[r2SCAN meta-GGA] Ba2CaBi2CuF14 [No. 15]: size of the spin moment per copper atom with spin-orbit interaction included = 0.77 Bohr magnetons, total spin moment (SOC included) = 1.00 μB per formula unit
[r2SCAN+U+rVV10] KVI4 [No. 2]: size of the spin moment per vanadium atom with spin-orbit interaction included = 2.08 Bohr magnetons
[r2SCAN+U+rVV10] TlCuCrCl6 [No. 5]: size of the spin moment per copper atom with spin-orbit interaction included = 0.58 Bohr magnetons, size of the spin moment per chromium atom with spin-orbit interaction included = 2.71 Bohr magnetons
[r2SCAN meta-GGA] NaPuO2 [No. 15]: size of the spin moment per plutonium atom with spin-orbit interaction included = 4.21 Bohr magnetons, total spin moment (SOC included) = 4.85 μB per formula unit
[r2SCAN meta-GGA] LiPuBe2H8 [No. 147]: size of the spin moment per plutonium atom with spin-orbit interaction included = 4.17 Bohr magnetons, total spin moment (SOC included) = 4.88 μB per formula unit
[r2SCAN+rVV10] Tl8PaSe6 [No. 148]: size of the spin moment per protactinium atom with spin-orbit interaction included = 0.87 Bohr magnetons, total spin moment (SOC included) = 0.94 μB per formula unit
[r2SCAN meta-GGA] Ag3PuCl2F6 [No. 2]: size of the spin moment per plutonium atom with spin-orbit interaction included = 3.21 Bohr magnetons
[r2SCAN+U] CuTa2(P2O7)3 [No. 14]: size of the spin moment per copper atom with spin-orbit interaction included = 0.81 Bohr magnetons, total spin moment (SOC included) = 1.00 μB per formula unit
[r2SCAN meta-GGA] VGaSn [Pnma]: size of the spin moment per vanadium atom with spin-orbit interaction included = 1.64 Bohr magnetons
[r2SCAN meta-GGA] NiRhPt2 [No. 65]: size of the spin moment per nickel atom with spin-orbit interaction included = 1.08 Bohr magnetons, size of the spin moment per rhodium atom with spin-orbit interaction included = 0.32 Bohr magnetons, size of the spin moment per platinum atom with spin-orbit interaction included = 0.20 Bohr magnetons, total spin moment (SOC included) = 1.70 μB per formula unit
[r2SCAN meta-GGA] HfMn3Rh4 [No. 229]: size of the spin moment per hafnium atom with spin-orbit interaction included = 0.17 Bohr magnetons, size of the spin moment per manganese atom with spin-orbit interaction included = 3.93 Bohr magnetons, size of the spin moment per rhodium atom with spin-orbit interaction included = 0.52 Bohr magnetons, total spin moment (SOC included) = 13.47 μB per formula unit
[r2SCAN+U] Rb3NiNp2O9 [No. 164]: size of the spin moment per nickel atom with spin-orbit interaction included = 1.70 Bohr magnetons, size of the spin moment per neptunium atom with spin-orbit interaction included = 0.54 Bohr magnetons
[r2SCAN meta-GGA] Ba2Sr6PtIn [No. 225]: size of the spin moment per indium atom with spin-orbit interaction included = 0.34 Bohr magnetons, total spin moment (SOC included) = 0.59 μB per formula unit
[r2SCAN+rVV10] Rb2Li2PaSe4 [C2/m]: size of the spin moment per protactinium atom with spin-orbit interaction included = 0.90 Bohr magnetons
[r2SCAN meta-GGA] CrRh2Ir [No. 40]: size of the spin moment per chromium atom with spin-orbit interaction included = 2.41 Bohr magnetons
[r2SCAN+rVV10] ordered Rb0.5Li0.5PuSe2 [No. 63]: size of the spin moment per plutonium atom with spin-orbit interaction included = 4.64 Bohr magnetons
[r2SCAN+U] YAcNpO6 [No. 163]: size of the spin moment per neptunium atom with spin-orbit interaction included = 0.97 Bohr magnetons, total spin moment (SOC included) = 0.94 μB per formula unit
[r2SCAN meta-GGA] Ta2NiZn3 [No. 194]: size of the spin moment per tantalum atom with spin-orbit interaction included = 0.27 Bohr magnetons, size of the spin moment per nickel atom with spin-orbit interaction included = 0.36 Bohr magnetons, total spin moment (SOC included) = 1.07 μB per formula unit
[r2SCAN+U] CdMnTeO6 [P-31c]: size of the spin moment per manganese atom with spin-orbit interaction included = 2.62 Bohr magnetons, total spin moment (SOC included) = 3.00 μB per formula unit
[r2SCAN meta-GGA] HfZrCoNi [No. 216]: size of the spin moment per hafnium atom with spin-orbit interaction included = 0.17 Bohr magnetons, size of the spin moment per zirconium atom with spin-orbit interaction included = 0.18 Bohr magnetons, size of the spin moment per cobalt atom with spin-orbit interaction included = 1.44 Bohr magnetons, size of the spin moment per nickel atom with spin-orbit interaction included = 0.41 Bohr magnetons, total spin moment (SOC included) = 0.32 μB per formula unit
[r2SCAN meta-GGA] NiTa8C4S8 [R-3m]: size of the spin moment per nickel atom with spin-orbit interaction included = 1.21 Bohr magnetons, total spin moment (SOC included) = 1.63 μB per formula unit
[r2SCAN+U] CrUMoO6 [No. 163]: size of the spin moment per chromium atom with spin-orbit interaction included = 2.42 Bohr magnetons, size of the spin moment per uranium atom with spin-orbit interaction included = 0.25 Bohr magnetons, size of the spin moment per molybdenum atom with spin-orbit interaction included = 1.78 Bohr magnetons, total spin moment (SOC included) = 5.98 μB per formula unit
[r2SCAN meta-GGA] Cs2AmNb2O7 [No. 63]: size of the spin moment per americium atom with spin-orbit interaction included = 5.78 Bohr magnetons
[r2SCAN+U] FrMn(HSO4)(SO4)·2H2O [No. 1]: size of the spin moment per manganese atom with spin-orbit interaction included = 4.28 Bohr magnetons, total spin moment (SOC included) = 5.00 μB per formula unit